Simulation summary

According to B2GP-PLYP-D3(BJ)//ωB97X-D3(BJ), the CF₃⁺ + CF₃CHF + 2e⁻ fragmentation channel of gas-phase CF₃CHFCF₃ under electron impact (parent molecule: 1,1,1,2,3,3,3-heptafluoropropane) (remark: this method's mean absolute error is over its lab check's limit) has a thermochemical threshold at 0 K of 12.90 eV.

According to r2SCAN-D4//ωB97X-D3(BJ), the F-loss channel forming FeOF⁻ in DEA to gaseous FeOF₂ (remark: not checked against measurements; the double hybrid and the other functionals disagree) has a thermochemical threshold at 0 K of 1.82 eV.

According to B2GP-PLYP-D3(BJ)//ωB97X-D3(BJ), the gas-phase ion-pair formation e⁻ + AlMeBr2 → AlBr2⁻ + CH3⁺ + e⁻ (remark: not checked against measurements) has a thermochemical threshold at 0 K of 10.79 eV.

At the CCSD(T)//ωB97X-D3(BJ) level, the polar dissociation of an isolated GeF₃(NH₂) molecule to GeF₂(NH₂)⁺ and F⁻ by electron impact (remark: not checked against measurements) shows a thermochemical threshold at 0 K of 10.57 eV.